With PBEsol, we obtain for a (001)-oriented IrNbB3 surface (Cmcm, no. 63) (slab thickness = 6.3 Å) a D(E) averaged from about 0.2 eV below to about 0.2 eV above EF of 0.441 states/eV per atom.
With PBEsol, we obtain for a (0001)-oriented Al2ScSi2 surface (P-3m1, no. 164) (slab thickness = 12.3 Å) (remark: doubtful) a D(E) averaged from about 0.2 eV below to about 0.2 eV above EF of 0.452 states/eV per atom.
Calculations on a two-dimensional crystal of NiMnSTe (R3m, no. 160) (2L) with LDA yield a D(E) averaged from about 0.2 eV below to about 0.2 eV above EF of 0.587 states/eV per atom, a spin polarization near EF of 39.13 % and a maximum spin magnetic moment on a single atom of 3.452 μB.
With LDA, we obtain for the (010) surface of PtCu2Al (C2/m) (8.3 Å film) (remark: doubtful) a D(E) averaged from about 0.2 eV below to about 0.2 eV above EF of 0.386 states/eV per atom.
Calculations on a (11-20)-oriented Sc2MgSe surface (R-3m, no. 166) (slab thickness = 7.2 Å) with HSE06 yield a D(E) averaged from about 0.2 eV below to about 0.2 eV above EF of 0.506 states/eV per atom.
With LDA, we obtain for a (100)-oriented Ir2UGe2 surface (P4/nmm, no. 129) (slab thickness = 4.1 Å) (remark: not the ground state) a D(E) averaged from about 0.2 eV below to about 0.2 eV above EF of 1.602 states/eV per atom and a spin polarization near EF of 62.50 %.
With LDA, we obtain for a (10-10)-oriented TiZrN2 surface (P-3m1, no. 164) (slab thickness = 6.3 Å) (remark: doubtful) a D(E) averaged from about 0.2 eV below to about 0.2 eV above EF of 0.507 states/eV per atom.
With HSE06, we obtain for a (101)-oriented Bi4PdRh surface (P4/mmm, no. 123) (slab thickness = 3.9 Å) (remark: doubtful: the k-mesh, or the interpolation on it, may be too coarse) a D(E) averaged from about 0.2 eV below to about 0.2 eV above EF of 0.434 states/eV per atom.
With r2SCAN+D3(BJ)-ATM, we obtain for In4AgRh5 (P4/mmm, no. 123) a D(E) averaged from about 0.2 eV below to about 0.2 eV above EF of 0.341 states/eV per atom.
Calculations on a (11-20)-oriented PdPtLa2 surface (R-3m, no. 166) (slab thickness = 4.2 Å) with rMS-RPBEl yield a D(E) averaged from about 0.2 eV below to about 0.2 eV above EF of 0.906 states/eV per atom.
Calculations on a thin (100)-oriented layer of Al2Ir2La (ca. 8 Å thick, in the ordered crystal's own setting, outermost Al sites occupied by Cd) with HISS yield a D(E) averaged from about 0.2 eV below to about 0.2 eV above EF of 0.350 states/eV per atom.
With PBEsol, we obtain for Sc4NS (C2/m, no. 12) a D(E) averaged from about 0.2 eV below to about 0.2 eV above EF of 0.579 states/eV per atom, a modulus of rigidity (Hill average) of 44.73 GPa, a Hill-averaged Young's modulus of 113.7 GPa, a Poisson's ratio (Hill) of 0.271, an isotropic aggregate VP of 6.371 km/s and a vt (polycrystal) of 3.573 km/s.
Calculations on a (11-20)-oriented Co2Fe2Mn3 surface (R3m, no. 160) (slab thickness = 4.8 Å) with r2SCAN yield a D(E) averaged from about 0.2 eV below to about 0.2 eV above EF of 0.814 states/eV per atom, a spin polarization near EF of -32.57 % and a maximum spin magnetic moment on a single atom of 3.822 μB.
With LDA, we obtain for a (010)-oriented Sc6SiSe5 surface (C2/m, no. 12) (slab thickness = 5.7 Å) a D(E) averaged from about 0.2 eV below to about 0.2 eV above EF of 0.477 states/eV per atom.
Calculations on SrCa3Zn (Cm) with r2SCAN yield a D(E) averaged from about 0.2 eV below to about 0.2 eV above EF of 1.142 states/eV per atom.
Calculations on a (110)-oriented InSc2Mg surface (Pmmm, no. 47) (slab thickness = 7.7 Å) with SG4 yield a D(E) averaged from about 0.2 eV below to about 0.2 eV above EF of 1.373 states/eV per atom.
Calculations on a thin (100)-oriented layer of ScLa2Ge2 (ca. 8 Å thick, in the ordered crystal's own setting, outermost La sites occupied by Y) with r2SCAN yield a D(E) averaged from about 0.2 eV below to about 0.2 eV above EF of 1.162 states/eV per atom.
With r2SCAN, we obtain for Sn2V (P6422, no. 181) a D(E) averaged from about 0.2 eV below to about 0.2 eV above EF of 0.240 states/eV per atom, a spin polarization near EF of -88.64 % and a maximum spin magnetic moment on a single atom of 1.248 μB.
With SOGGA, we obtain for a thin (11-20)-oriented layer of VTi2WC4 (thickness of about 8 Å, with substitution of the outermost Ti by Ta) a D(E) averaged from about 0.2 eV below to about 0.2 eV above EF of 0.494 states/eV per atom.
With r2SCAN+SOC, we obtain for the (100) surface of TaIr (Pmma) (13.7 Å film) a D(E) averaged from about 0.2 eV below to about 0.2 eV above EF of 0.577 states/eV per atom.
Calculations on Ir5NbTa4 (P4/mmm, no. 123) with r2SCAN+SOC yield a D(E) averaged from about 0.2 eV below to about 0.2 eV above EF of 0.773 states/eV per atom.
With PBEsol, we obtain for the (010) surface of MgTi4N5 (Immm) (6.3 Å film) a D(E) averaged from about 0.2 eV below to about 0.2 eV above EF of 0.292 states/eV per atom.
Calculations on a (10-10)-oriented Al2Ir surface (P-62m, no. 189) (slab thickness = 6.1 Å) with TM (remark: doubtful) yield a D(E) averaged from about 0.2 eV below to about 0.2 eV above EF of 0.482 states/eV per atom.
With PBEsol, we obtain for the (100) surface of Y2Ge5 (Pmmn) (3.9 Å film) a D(E) averaged from about 0.2 eV below to about 0.2 eV above EF of 0.338 states/eV per atom.
Calculations on a (100)-oriented Mo3WC4 surface (Pmn21, no. 31) (slab thickness = 7.2 Å) with HISS (remark: doubtful: the k-mesh, or the interpolation on it, may be too coarse) yield a D(E) averaged from about 0.2 eV below to about 0.2 eV above EF of 0.227 states/eV per atom.
With PBEsol, we obtain for OsRb2F6 (Fm-3m, no. 225) a D(E) averaged from about 0.2 eV below to about 0.2 eV above EF of 0.891 states/eV per atom, a spin polarization near EF of -100 %, a modulus of rigidity (Hill average) of 3.46 GPa, a Hill-averaged Young's modulus of 9.70 GPa, a stiffness matrix element C11 of 18.36 GPa and a stiffness matrix element C12 of 15.40 GPa.
Calculations on a (11-20)-oriented ZnV4GeC2 surface (P-6m2, no. 187) (slab thickness = 5.9 Å) with r2SCAN yield a D(E) averaged from about 0.2 eV below to about 0.2 eV above EF of 0.759 states/eV per atom.
With r2SCAN, we obtain for a thin (110)-oriented layer of ZnTi2Zr3 (thickness of about 9 Å, with substitution of the outermost Ti by Hf) a D(E) averaged from about 0.2 eV below to about 0.2 eV above EF of 0.952 states/eV per atom, a spin polarization near EF of -10.93 % and a maximum spin magnetic moment on a single atom of 0.494 μB.
Calculations on the (11-20) surface of La2CuSi (R3m) (8.4 Å film) with PBEsol yield a D(E) averaged from about 0.2 eV below to about 0.2 eV above EF of 0.734 states/eV per atom.
Calculations on a thin (110)-oriented layer of InAu2Y (with a thickness of about 7 Å) with HSE06 yield a D(E) averaged from about 0.2 eV below to about 0.2 eV above EF of 0.378 states/eV per atom.
Calculations on the (110) surface of Zr3Mn2Au (P4/mmm) (4.5 Å film) with r2SCAN (remark: doubtful) yield a D(E) averaged from about 0.2 eV below to about 0.2 eV above EF of 0.846 states/eV per atom.
Calculations on a (110)-oriented CuW4Ta5 surface (P4/mmm, no. 123) (slab thickness = 9.1 Å) with LDA yield a D(E) averaged from about 0.2 eV below to about 0.2 eV above EF of 0.869 states/eV per atom.